Computed values

- rhombohedral lanthanum aluminate (space group R-3c, #167), interstitial hydrogen (H_i) diffusion, charge state -1: HSE06 migration energy for two-dimensional diffusion in the (0 0 1) plane 1.04 eV
- diamond-cubic silicon, migration of the Sn_Si–V_Si pair, charge state -1, unpaired electrons: 1: r²SCAN (remark: this method missed its lab check) 3D migration barrier 1.46 eV
- orthorhombic yttrium fluoride (space group Pnma, #62), interstitial lanthanum (La_i) diffusion, charge state +3: r²SCAN (remark: In r2SCAN a form with the displaced host atom further from the guest, or the host further rearranged, lies up to 0.4 eV below the lowest compact form) migration energy for two-dimensional diffusion in the (1 0 0) plane 1.76 eV, upper limit on E_mig for 3D diffusion 2.10 eV
- zinc-blende cadmium telluride (space group F-43m, #216), interstitial chlorine (Cl_i) diffusion, charge state +1: HSE06 3D migration barrier 0.66 eV
- SiC (space group F-43m), Sn migration by the vacancy mechanism, 3C, on Si's site, paired with a vacancy of Si, charge -1, unpaired electrons: 1: r²SCAN (remark: The final single points moved r2SCAN's barrier by -0.13 eV, so it depends on the k-points, or on which electronic state a run finds; At the lowest form or the saddle a carrier is only weakly bound, and spreads over much of the supercell) 3D migration barrier 4.14 eV, highest TS energy among impurity hops 3.24 eV
- Cu2O, H migration by the interstitial mechanism, cuprite, charge +1: RPA+ on r2SCAN's orbitals (remark: r2SCAN's gap at that k-point is only 0.33 eV in one structure, and the RPA is unsure at small gaps; this method missed its lab check) 3D migration barrier 0.24 eV
- Ti2Ge3Si (space group Pmma), Ge migration by the vacancy mechanism, path: the easiest: r2SCAN on a learned potential's paths migration energy ΔEm 0.12 eV
- SnO (space group P4/nmm), Pt migration by the interstitial mechanism, tetragonal, charge 0: HSE06 migration energy for two-dimensional diffusion in the (0 0 1) plane 0.58 eV
- CaC2-type barium peroxide, V_Ba migration, ion charge: 2, path: the easiest: HSE06 on a learned potential's paths migration energy ΔEm 1.08 eV
- rhombohedral lithium tantalate (space group R3c, #161), interstitial molybdenum (Mo_i) diffusion, charge state +2, unpaired electrons: 2: r²SCAN 3D migration barrier 2.52 eV
- ZnSe (space group F-43m), Sb migration by the interstitial mechanism, zinc-blende, charge +1: r²SCAN 3D migration barrier 0.54 eV
- fcc iridium (space group Fm-3m, #225), migration of the Pd_Ir–V_Ir pair: r²SCAN 3D migration barrier 2.65 eV, highest TS energy among impurity hops 1.65 eV, diffusivity activation energy EA 4.15 eV, formation energy of a vacancy 1.58 eV, solute-vacancy binding energy (positive = attractive) 0.08 eV
- wurtzite zinc oxide (space group P63mc, #186), interstitial ruthenium (Ru_i) diffusion, charge state +3, unpaired electrons: 1: HSE06 (remark: The search reached its limit of time before it had tried every likely hop, so a lower path is likelier than usual) 3D migration barrier 1.52 eV
- ordered zinc-blende Si0.5Ge0.5, interstitial hafnium (Hf_i) diffusion, charge state 0, unpaired electrons: 2: HSE06 (remark: If the spin changes on the way, to 0 unpaired electrons, the barrier in HSE06 could be as low as 1.75 eV) 3D migration barrier 1.95 eV
- zinc-blende ZnTe, interstitial carbon (C_i) diffusion, charge state -2: HSE06 (remark: this method missed its lab check) 3D migration barrier 1.06 eV
- AlY (space group Cmcm, #63), interstitial aluminum (Al_i) diffusion, path: the easiest: r2SCAN on a learned potential's paths migration energy ΔEm 0.89 eV
- zinc-blende gallium antimonide, interstitial hafnium (Hf_i) diffusion, charge state +1, unpaired electrons: 3: RPA+ on r2SCAN's orbitals (remark: If the spin changes on the way, to 1 unpaired electrons, the barrier in r2SCAN could be as low as 1.19 eV) 3D migration barrier 1.62 eV
- Cd2OS (space group I-42d, #122), V_O migration, ion charge: -2, path: the easiest: r2SCAN on a learned potential's paths migration energy ΔEm 1.52 eV
- Bi2OS2 (space group P4/nmm), O migration by the vacancy mechanism, charge: -2, path: the easiest: HSE06 on a learned potential's paths migration energy ΔEm 0.46 eV
- zinc-blende aluminum arsenide, interstitial palladium (Pd_i) diffusion, charge state 0: RPA+ on HSE06's orbitals (remark: The lowest form's or the saddle's largest moves, in the smaller cell and then in HSE06, add up to over 0.8 Å, so HSE06's value is less sure) 3D migration barrier 0.13 eV
- anatase titanium dioxide (space group I41/amd, #141), migration of the Zr_Ti–V_Ti pair, charge state -4: HSE06 (remark: The r2SCAN search in 96 sites also met a path whose top is at only about 2.0 eV) 3D migration barrier 2.70 eV, highest TS energy among impurity hops 2.86 eV
- alpha-zinc diphosphide (space group P43212, #96), V_Zn migration, ion charge: 2, path: the easiest: HSE06 on a learned potential's paths migration energy ΔEm 1.19 eV
- wurtzite aluminum nitride, migration of the Y_Al–V_Al pair, charge state -3: CCSD(T) embedded in RPA+ (remark: this method missed its lab check) barrier height for (0 0 1) in-plane migration 2.85 eV
- rutile tin dioxide (space group P42/mnm, #136), interstitial silver (Ag_i) diffusion, charge state +2, unpaired electrons: 1: HSE06 [0 0 1] migration barrier 0.40 eV